Simulation summary

Crystal; Space group; Case; Functional; Remark; Result
monoclinic ZrO2; P21/c; Cl on O's site next to interstitial F, charge -1, spin 1/2, on the O site with 3 Zr at a mean 2.09 Å, about C1 symmetry, nucleus: Zr with 7 O at 2.06 to 2.28 Å, 3.16 Å from the atom with the most spin; DD-PBE0 on HSE06 geometries; not checked against measurements; quadrupole coupling eQVzz/h of ⁹¹Zr -9.99 MHz
HfZrO4; Pc; W on Hf's site next to interstitial H, polar orthorhombic phase, Hf and Zr in alternate (001) planes, charge -1, spin 1, about C1 symmetry, nucleus: Zr with 7 O at 2.04 to 2.26 Å, 3.41 Å from the atom with the most spin; r2SCAN on HSE06 geometries; not checked against measurements; quadrupole coupling eQVzz/h of ⁹¹Zr 22.3 MHz
ZrSiO₄; I4₁/amd; defect pair of Y replacing Zr and Y replacing Zr (YZr–YZr), charge -1, spin 1/2, about Cs symmetry, nucleus: Zr with 8 O at 2.12 to 2.30 Å, 4.1 Å from the atom with the most spin; DD-PBE0 on HSE06 geometries; -; "quadrupole coupling eQVzz/h of ⁹¹Zr -23.0 MHz; net spin on the atom (in its Voronoi cell) 0.000 electrons"
baddeleyite-type HfO₂; -; defect pair of Nb replacing Hf and Zr replacing Hf (NbHf–ZrHf), charge -1, spin 1, about C1 symmetry, nucleus: Zr with 7 O at 1.99 to 2.28 Å, part of the defect, 3.92 Å from the atom with the most spin; r2SCAN on HSE06 geometries; not checked against measurements; quadrupole coupling eQVzz/h of ⁹¹Zr -30.4 MHz
alpha-Al₂O₃; -; defect pair of Hf replacing Al and Zr replacing Al (HfAl–ZrAl), charge -1, spin 1/2, about C1 symmetry, nucleus: Zr with 6 O at 2.08 to 2.23 Å, part of the defect and with the most spin; DFT-HSE06; not checked against measurements; "quadrupole coupling eQVzz/h of ⁹¹Zr 31.8 MHz; field-gradient asymmetry η 0.69"